| Compound | Symmetry | System | Method | Remark | Result | experimental value |
|---|---|---|---|---|---|---|
| Cr$_3$BO$_6$ | Pnma, no. 62 | (111) surface | r²SCAN | may be polar | γ$_{surf}$ 1.76 J/m2 | - |
| ScAu$_2$Al | P6$_3$/mmc, no. 194 | - | r²SCAN | - | volume per atom 18.3 Å³/atom | - |
| NbVO4 | Pbcn | - | HSE06 | - | theoretical bandgap energy 1.89 eV | - |
| C$_6$Cl$_6$ (hexachlorobenzene) | P2$_1$/c, no. 14 | - | HSE06 | - | theoretical smallest direct band-gap energy E$_g$,dir 4.45 eV | - |
| GaSeBr | P3m1, no. 156 | - | r²SCAN+D4 | - | volume per atom 27.5 Å³/atom | - |
| Ge6Si6PoS23 | P1 | - | G0W0 with the Bethe-Salpeter equation (from r²SCAN) | - | theoretical optical band gap (G0W0-BSE) 2.55 eV; theoretical binding energy of the exciton associated with the optical gap 0.45 eV | - |
| AsPO$_5$ | C2/c, no. 15 | - | r²SCAN+rVV10 | - | ΔE$_f$ -1.79 eV/atom | - |
| Sc2AuIn | P4/mmm | - | r²SCAN | - | shear elastic modulus 38 GPa; Young's modulus of elasticity 99 GPa | - |
| CsRbPtGe$_2$ | P$\bar{1}$, no. 2 | - | r²SCAN+rVV10 | - | volume per atom 30.6 Å³/atom | - |
| Sc$_3$Ag$_2$Zn$_2$ | Immm, no. 71 | (105) surface | r²SCAN | - | γ$_{surf}$ 1.22 J/m2 | - |
| GaS | R3m | - | r²SCAN | - | magnetic moment 0.00 μ_B/atom | - |
| CsCl-type rubidium fluoride | - | - | r²SCAN | - | theoretical density 4.51 g/cm3; ΔE vs. competing phases 52 meV atom⁻¹; atomization energy per atom 3.63 eV/atom | RbF (Fm-3m): cohesive energy = 710 kJ/mol (atomization energy of the solid, per formula unit); RbF (rock salt, Fm-3m): density = 3.843 g/cm³ (polycrystal) |
| Sr3Se2Br2 | R-3m | - | HSE06 | - | theoretical smallest direct band-gap energy E$_g$,dir 4.35 eV | - |
| Ba5Sc2NbO9Br2 | P4mm | - | r²SCAN+rVV10 | the magnetic order is undecided | largest site-resolved magnetic moment 0.69 Bohr magnetons; J$_s$ 0.03 T; absolute spin polarisation at the Fermi level 81 %; energetic preference for ferromagnetism over the lowest-lying alternative ordering 0.0 meV per magnetic atom | - |
| ScRhGe | P$\bar{6}$2m, no. 189 | - | r²SCAN | - | shear elastic modulus 52 GPa; Young's modulus of elasticity 138 GPa | - |
| CuTiTeO6 | C2 | - | r²SCAN | - | largest site-resolved magnetic moment 0.71 Bohr magnetons; J$_s$ 0.00 T; energetic preference for ferromagnetism over the lowest-lying alternative ordering -13 meV per magnetic atom | - |
| α-chromium(III) phosphate | - | - | r²SCAN | - | magnetic moment 0.00 μ_B/atom | - |
| ordered CuGa$_{0.5}$Al$_{0.5}$O$_2$ | C2/m, no. 12 | - | r²SCAN | - | magnetic moment 0.00 μ_B/atom | - |
| Rh4Pd2Pt | R-3m | (0001) surface | r²SCAN | - | γ$_{surf}$ 1.50 J/m2 | - |
| MnIr$_4$ | P2$_1$/c, no. 14 | - | r²SCAN | - | volume per atom 14.1 Å³/atom | - |
| Mg$_4$Ti$_3$N$_6$ | R3, no. 146 | - | r²SCAN | - | volume per atom 10.6 Å³/atom | - |
| Ba$_6$IrO$_8$ | Fm$\bar{3}$m, no. 225 | - | r²SCAN | - | theoretical density 6.23 g/cm3; ΔE vs. competing phases 135 meV atom⁻¹; atomization energy per atom 5.15 eV/atom | - |
| Li$_7$Ba$_6$Cu$_3$MgGe$_4$Si$_2$S$_{24}$ | P1, no. 1 | - | r²SCAN | - | theoretical bandgap energy 2.45 eV | - |
| CoSn$_2$Ge | Cmce, no. 64 | - | r²SCAN | - | bulk modulus B$_0$ 74 GPa | - |
| CaCdHfS$_4$ | P4$_1$22, no. 91 | - | r²SCAN | - | hydrogenic donor ionization energy E$_D$ 27.8 meV; hydrogenic donor radius 18.0 angstrom; static dielectric constant for point-charge screening 14.3 | - |
| V$_5$O$_{12}$ | P$\bar{1}$, no. 2 | - | r²SCAN+U | - | ΔE$_f$ -2.30 eV/atom | - |
| LiGaO$_2$ (lithium gallium oxide) | Pmc2$_1$, no. 26 | - | r²SCAN+rVV10 | - | ΔE$_f$ -2.24 eV/atom | - |
| pre-perovskite PTO | I4/m, no. 87 | - | r²SCAN | - | ε$_{elec}$ from r2SCAN 5.31 | PbTiO3 (P4mm): electronic permittivity = 7 (300 K) |
| WAl$_3$ | C2/m, no. 12 | (001) surface | r²SCAN | - | work function 4.69 eV | - |
| Er$_8$Os$_5$Cu$_3$ | Pm$\bar{3}$m, no. 221 | neutral Vac$_\text{Os}$ defect | r²SCAN | 4f moments left out | change in net spin moment caused by a single vacancy 0.00 Bohr magnetons | - |
| Zr5AgHg2 | P42/mcm | neutral Ag vacancy, Ag-rich | r²SCAN | - | defect formation energy 1.39 eV | - |
| TlCaVO$_5$ | C2/c, no. 15 | - | HSE06 | - | theoretical smallest direct band-gap energy E$_g$,dir 3.38 eV | - |